First-principles data

PBEsol run on 2H-aluminum nitride, Pd incorporated on the Al sublattice, defect charge of -3 (remark: from a small supercell, whose images affect the defect strongly) finished: d_NN(Pd–N) = 2.17 Å, Pd–N distance to the 2nd nearest N atom = 2.20 Å, distance from Pd to each of its 3rd to 4th closest N neighbors = 2.34 Å